DFT results

Crystal & Space group & Theory & Result \\
\hline
Ce$_3$Ni$_2$Si$_8$ & Cmmm & DFT-r2SCAN & nearest neighbours (Ni–Si) 2.29 Å; nearest neighbours (Si–Si) 2.37 Å; nearest neighbours (Ce–Si) 3.12 Å \\
Na$_3$YPu$_2$Se$_6$ & C2/m & r²SCAN+rVV10 & nearest neighbours (Y–Se) 2.87 Å; nearest neighbours (Pu–Se) 2.92 Å; nearest neighbours (Na–Se) 3.00 Å \\
Y$_3$BiSe$_2$ & P$\bar{3}$m1 & r²SCAN+rVV10 & nearest neighbours (Y–Se) 2.90 Å; nearest neighbours (Y–Bi) 3.08 Å \\
HfPd$_2$Au & P4/mmm & DFT-r2SCAN & nearest neighbours (Hf–Pd) 2.82 Å; nearest neighbours (Pd–Au) 2.83 Å \\
CaMgAuAl & Amm2 & DFT-r2SCAN & nearest neighbours (Au–Al) 2.67 Å; nearest neighbours (Mg–Au) 2.70 Å; nearest neighbours (Ca–Au) 2.89 Å \\
Ni8Ga2B & Immm & DFT-r2SCAN & nearest neighbours (Ni–B) 1.95 Å; nearest neighbours (Ni–Ga) 2.45 Å; nearest neighbours (Ni–Ni) 2.45 Å \\
SrPd$_5$Sn$_3$ & Cmcm & DFT-r2SCAN & nearest neighbours (Pd–Sn) 2.57 Å; nearest neighbours (Sr–Sn) 3.53 Å \\
LaMg$_9$Rh$_2$ & I4$_1$/amd & DFT-r2SCAN & nearest neighbours (Mg–Rh) 2.75 Å; nearest neighbours (Mg–Mg) 2.83 Å; nearest neighbours (La–Mg) 3.63 Å \\